First-principles data

| crystal | symmetry | system | functional | remark | result |
|---|---|---|---|---|---|
| Mn5Si3-type Y₅Si₃ | - | - | MGGAC | - | electronic density of states near the Fermi level (within about 0.4 eV) 0.471 states/eV per atom |
| tetragonal AuSn₃Sb₂ | #139 | Mg substituting for Sn (next to 4 Au and 2 Sb), site fraction 1/15 | r2SCAN+SOC | - | electronic density of states near the Fermi level (within about 0.4 eV) 0.432 states/eV per atom |
| MgNiSi3 | C2/m | Fe substituting for Ni, 1 in 10 | rMS-RPBEl | - | electronic density of states near the Fermi level (within about 0.4 eV) 0.266 states/eV per atom |
| monoclinic Ga₃Al₃NAs₅ | #6 | neutral antisite N on the Ga sublattice (site 1 of 3), 24-atom supercell | r2SCAN meta-GGA | - | electronic density of states near the Fermi level (within about 0.4 eV) 0.073 states/eV per atom |
| CaLa5 | P4/mmm | - | r2SCAN meta-GGA | - | electronic density of states near the Fermi level (within about 0.4 eV) 1.470 states/eV per atom |
| tetragonal BaIrNiSi₂ | #119 | Ag substituting for Ir, site fraction 1/5 | vdW-DF | - | electronic density of states near the Fermi level (within about 0.4 eV) 0.547 states/eV per atom |
| hexagonal Co₂Al₅ | #194 | - | rev-vdW-DF2 | - | electronic density of states near the Fermi level (within about 0.4 eV) 0.282 states/eV per atom |
| tetragonal cupric oxide (CuO) | #131 | F substituting for O, 12.5% F doping | DFT-LDA | - | electronic density of states near the Fermi level (within about 0.4 eV) 0.597 states/eV per atom |
| monoclinic Zr₂TiSe₃Te₃ | #8 | - | MS0 | - | electronic density of states near the Fermi level (within about 0.4 eV) 0.232 states/eV per atom |
| monoclinic Hf₂Ta₃Ge₄ | #14 | neutral antisite Ta on the Ge sublattice (next to 1 Ge, 3 Hf and 5 Ta), 36-atom supercell | DFT (PBEsol) | - | electronic density of states near the Fermi level (within about 0.4 eV) 0.382 states/eV per atom |
| A15 tungsten | - | substitutional Lu atom (12-fold site), site fraction 1/32 | r2SCAN meta-GGA | - | electronic density of states near the Fermi level (within about 0.4 eV) 0.495 states/eV per atom |
| tetragonal PtNiAl₂ | #119 | - | HSE06 hybrid DFT | - | electronic density of states near the Fermi level (within about 0.4 eV) 0.180 states/eV per atom |
| tetragonal MnCo₂Ga₄ | #123 | - | DFT (PBEsol) | doubtful: it relaxed to a cell whose proportions differ from the given one's by over 8% | electronic density of states near the Fermi level (within about 0.4 eV) 0.615 states/eV per atom; highest spin moment of any atom 2.086 Bohr magnetons |
| cubic ScHfRhZn | #216 | Fe substituting for Rh, site fraction 1/8 | DFT (PBEsol) | - | electronic density of states near the Fermi level (within about 0.4 eV) 0.676 states/eV per atom |
| hexagonal TiCoSi | #189 | Cd substituting for Co, site fraction 1/9 | DFT (PBEsol) | - | electronic density of states near the Fermi level (within about 0.4 eV) 0.716 states/eV per atom |
| trigonal Ag₃CuAl₂ | #156 | Zn substituting for Al (site 2 of 2), site fraction 1/8 | HSE06 hybrid DFT | - | electronic density of states near the Fermi level (within about 0.4 eV) 0.228 states/eV per atom |
| monoclinic La₃SnO₃ | #12 | Bi substituting for Sn, site fraction 1/4 | DFT (PBEsol) | doubtful: the average over energy may be far from the value at the Fermi level itself, and can even change the other way | electronic density of states near the Fermi level (within about 0.4 eV) 0.224 states/eV per atom |
| SrCu2SnSb2 | P-3m1 | - | HSE06 hybrid DFT | - | electronic density of states near the Fermi level (within about 0.4 eV) 0.125 states/eV per atom |
| Zr3SSe4Te | P3m1 | As substituting for S, 1 in 4 | r2SCAN+D3(BJ) | doubtful: the average over energy may be far from the value at the Fermi level itself, and can even change the other way | electronic density of states near the Fermi level (within about 0.4 eV) 0.124 states/eV per atom |
| rhombohedral BaMgCu₂ | #166 | Ga substituting for Mg, site fraction 1/8 | r2SCAN+rVV10 | - | electronic density of states near the Fermi level (within about 0.4 eV) 0.516 states/eV per atom |
| hexagonal Ta₄AlC₃ | #194 | Na substituting for Ta (3-fold site), 3.12% Na doping | DFT (PBEsol) | - | electronic density of states near the Fermi level (within about 0.4 eV) 0.257 states/eV per atom |
| ScCu5Ga7 | C2 | - | DFT-LDA | - | electronic density of states near the Fermi level (within about 0.4 eV) 0.272 states/eV per atom |
| Zr5Ti3N8 | P2/m | - | HSE06 hybrid DFT | - | electronic density of states near the Fermi level (within about 0.4 eV) 0.311 states/eV per atom |
| monoclinic MnPt₂Pd₆ | #12 | - | HISS | not the ground state | electronic density of states near the Fermi level (within about 0.4 eV) 0.410 states/eV per atom; spin polarisation near the Fermi level -52.55 %; highest spin moment of any atom 4.460 Bohr magnetons |